Calculated properties

quartz (O2Si) [P3221, no. 154], substitutional sulfur on the oxygen site, in its lowest form at each charge
functional: r2SCAN
remark: the supercell may bias an open shell's anisotropy; not checked against measurements
formation energy shift per percent of tensile biaxial (001) strain, q = +1, at EF = EV: -48 meV/%
dE_f/dε for uniaxial stress ∥ [100] (ε > 0 in tension, q = +1, EF = E_VBM, min. over orientations): -48 meV/%
upper limit over orientations of the formation energy vs. tensile strain slope, uniaxial stress along [100], charge +1, Fermi energy at the valence band edge: -4 meV/%

rutile GeO2, substitutional tungsten on the germanium site, in its lowest form at each charge
functional: HSE06
remark: the supercell may bias an open shell's anisotropy; not checked against measurements
formation energy shift per percent of tensile biaxial (001) strain, q = +1, at EF = EV: -50 meV/%
∂E_form/∂ε for [100] uniaxial loading with free lateral relaxation, tensile strain positive, charge +1, Fermi energy at the VBM: -14 meV/%

α-Al2O3, substitutional magnesium on the aluminum site, in its lowest form at each charge
functional: DD-r2SCAN
remark: the supercell may bias an open shell's anisotropy; not checked against measurements
rate of change of formation energy with (001) in-plane biaxial tensile strain at charge 0: -167 meV/%
minimum ∂E_form/∂ε over orientations, uniaxial tension along [100] with lateral relaxation, charge state 0: -77 meV/%
dE_f/dε for uniaxial stress ∥ [100] (ε > 0 in tension, q = 0, max. over orientations): -50 meV/%

MgO [Fm-3m], Tc on Mg's site, in its lowest form at each charge
functional: r2SCAN
remark: the supercell may bias an open shell's anisotropy; not checked against measurements
formation energy shift per percent of tensile biaxial (001) strain, q = +2, at EF = EV: -82 meV/%
∂E_form/∂ε for [110] uniaxial loading with free lateral relaxation, tensile strain positive, charge +2, Fermi energy at the VBM: -39 meV/%